Computed values

According to HSE06 on r2SCAN geometries, an O atom (bonded to 2 In, 1 Ga and 1 Zn; 3.46 Å from the defect) at an O vacancy (charge +2; the missing O was bonded to 2 In and 1 Ga; nearest metals In at 2.3 Å, Ga at 2.6 Å, In at 2.8 Å, Zn at 3.0 Å and In at 3.8 Å) in In-Ga-Zn oxide (amorphous, 4:1:1 metal atomic ratio) (remark: such values missed their lab check; a learned potential made the glass) has a ¹⁷O quadrupole coupling C_Q (eQV_zz/h) of 2.08 MHz.
At the DFT (r2SCAN) level, a freestanding 3.02-nm-thick (0001)-oriented thin film of MoP in No. 187 (thickness 19 atomic layers, two Mo-terminated surfaces, plus an ordered top-side F adlayer, areal density 5.5 at./nm²) shows a perpendicular offset Δz of F above the highest-lying atom of the film of 1.47 Å and a d<sub>min</sub>(F_ads–Mo) of 2.27 Å.
At the hybrid DFT (HSE06) level, the germanium–silicon complex (Ge<sub>Al</sub>–Si<sub>Al</sub>) in 2H-AlN (charge -1, spin 1/2, about Cs symmetry, nucleus: Al with 4 N at 1.87 to 1.90 Å, 5.12 Å from the atom with the most spin, mean of 2 alike) (remark: this charge is never the stable one; the isotropic part lacks core polarization) shows an aluminum-27 A-tensor principal value closest to zero of 16.5 MHz, an intermediate-magnitude principal value of the ²⁷Al hyperfine tensor of 16.6 MHz and a largest-magnitude principal value of the ²⁷Al hyperfine tensor of 19.8 MHz.
At the r2SCAN on HSE06 geometries level, a cobalt atom occupying a silicon lattice site in 3C-SiC (3C polytype, charge -1, spin 2, about D2d symmetry, nucleus: C with 4 Si at 1.87 to 1.89 Å, 4.77 Å from the atom with the most spin, mean of 8 alike) (remark: in a test radical the isotropic part was over 25% off the all-electron value) shows an isotropic HFCC for ¹³C of 3.13 MHz and an axial component b of the carbon-13 hyperfine tensor (A∥ = a + 2b) of 0.57 MHz.
At the r2SCAN+rVV10//rev-vdW-DF2 level, SiHI<sub>2</sub>* → SiHI* + I* on Ru/Si-terminated RuSi(110) (CsCl-type) with 14.4 Si per nm² already adsorbed (in-plane cell area 0.97 nm²) (remark: the same calculation in rev-vdW-DF2 missed its lab check on clean surfaces' barriers; the surface itself rearranges) shows a reverse activation barrier from the separately adsorbed products of 0.58 eV.
At the PBEsol on HSE06 geometries level, a chromium atom occupying an aluminum lattice site in corundum (Al<sub>2</sub>O<sub>3</sub>) (charge -1, spin 2, about C1 symmetry, nucleus: Al with 6 O at 1.81 to 1.99 Å, 3.2 Å from the atom with the most spin) shows an aluminum-27 nuclear quadrupole coupling eQV_zz/h of -3.26 MHz and a N↑ − N↓ in the atom's Voronoi cell of 0.004 electrons.
At the optB88-vdW on rev-vdW-DF2 geometries level, an ordered monolayer of the alcohol C12H26O (R-OH → RO* + H*, R = dodecyl, H* on a surface anion) on bare monoclinic ZrO2(001) (3.73 molecules per nm², 1 per cell) (remark: this kind of calculation missed its lab check; such changes were mostly too negative; the surface may rebuild to a lower form) shows a surface-dipole contribution to the work function change on coating (vacuum-level step, no band bending) of -1.17 eV.
According to optB88-vdW//rev-vdW-DF2, the reaction CH3OH* → CH3* + OH* on Ru(10-15) precovered with 1.2 dmpd per nm² (1.69 nm² cell, dmpd: 2,4-dimethylpentadienyl) (remark: the same calculation in rev-vdW-DF2 missed its lab check on clean surfaces' barriers; the clean surface was searched harder than the layer; the clean surface's cell may differ in width) has a difference in gas-referenced transition-state energy between the covered and clean surfaces (covered − clean) of 0.20 eV.
According to DFT (PBEsol), Sc in the core of the Σ5 (001) CSL twist boundary in bcc Mo (solute coverage 1.01 atoms/nm²) (remark: the same calculation in r2SCAN missed its lab check) has a segregation energy at the most stable site, relative to the most stable site in bulk Mo (negative = bound) of -0.33 eV.
According to hybrid DFT (HSE06), free-standing h-BN monolayer with an Cs adatom (remark: such sites, shapes and spins missed their lab check) has a total magnetic moment (spin only) in charge state +1 of 0.0 Bohr magnetons, a nearest-neighbor distance of the Cs atom (to N) in the +1 charge state of 3.43 Å, a net Bader charge of Cs in the +1 charge state of 0.95 e and a total magnetic moment (spin only) in charge state 0 of 1 Bohr magnetons.
At the DFT (r2SCAN) level, a CuInP2S6-type monolayer of CuAlP2S6 (relaxed from a polar start, dipole pointing up) (remark: not checked against measurements; another form is lower than the polar one) shows a VBM relative to the vacuum level above of -5.905 eV and a conduction band minimum relative to the top vacuum level of -3.291 eV.
At the PBEsol ΔSCF on r2SCAN+rVV10 geometries level, a Ti atom (in C11H19O2Ti; bonded to 2 O and 5 C, and to O of the surface) of the adsorbed product of the step O-Ti(C5Me5)(OMe)2* + H2O → O-Ti(C5Me5)(OH)(OMe)* + MeOH (earlier: Ti(C5Me5)(OMe)3 binds at O-H and loses OMe as MeOH) on hydroxylated anatase TiO2(001), with 4.7 terminal OH per nm² (coverage 0.78 per nm²) (remark: not checked against measurements; the real surface's full reconstruction is left out; the product may have lower forms; less sure for a transition metal in a compound) shows a core-level Ti 2p3/2 binding-energy shift (relative to Ti bonded to 3 O and 5 C in gaseous Ti(C5Me5)(OMe)3) of 0.91 eV.
At the harmonic transition-state theory on RPBE//rev-vdW-DF2 level, the reaction Ni(CH2CHCH2)(Cp)* + O* → Ni(CH2CHCH2)* + cyclo[CH(O)CHCHCHCH]* on Ni(111) (remark: the path may rise further; a lower minimum lies just before the saddle; only an estimate, as no saddle converged) shows a log10(k<sub>f</sub>/s⁻¹) at 200 °C, per site at unit coverages of 7.7, a log10(k<sub>f</sub>/s⁻¹) at 300 °C, per site at unit coverages of 8.5 and a log10(k<sub>f</sub>/s⁻¹) at 400 °C, per site at unit coverages of 9.0.
According to r2SCAN with semicore states, a Ga atom (bonded to 5 O at 1.87 to 2.34 Å) in glassy Ga<sub>2</sub>O<sub>3</sub> (quenched sample no. 5, free of defects) (remark: such values missed their lab check; a learned potential made the glass) has a ⁷¹Ga quadrupole coupling constant (C_Q) of 16.4 MHz.
According to HSE06-D3//r2SCAN+rVV10, Ti(OiPr)4 adsorbed on hydroxylated bixbyite In2O3(111), with 3.4 bridging OH per nm² (adsorbed without dissociation, 0.56/nm²) (remark: not checked against measurements) has an E<sub>ad</sub> (negative values indicate attraction to the surface) of -2.49 eV.
According to r2SCAN with semicore states, an O atom (bonded to 3 In at 2.08 to 2.11 Å) in In-Ga-Zn oxide (amorphous, 1:1:4 metal atomic ratio) (quenched sample no. 5, free of defects) (remark: such values missed their lab check; a learned potential made the glass) has a ¹⁷O quadrupole coupling C_Q (eQV_zz/h) of 3.88 MHz.